{"compound": "In-Ga-Zn oxide (amorphous, 5:1:6 metal atomic ratio)", "system": "O atom (neighbours Ga at 1.87 Å (which has 4 O), Zn at 2.06 Å (4 O), In at 2.16 Å (6 O), In at 2.26 Å (5 O)), pristine structure from quench run 2, 1 eV line broadening, absolute energy scale set by the measured peak of ZnO", "method": "r2SCAN with a full core hole", "remark": "not checked against measurements; a learned potential made the glass", "peak absorption cross section at the oxygen K edge (1st peak out of 3) [Mb]": 0.89, "maximum cross-section σ_max of O K-edge absorption peak 2 of 3 [Mb]": 0.80, "O K-edge absorption cross section at the 3rd of 3 peaks [Mb]": 0.92}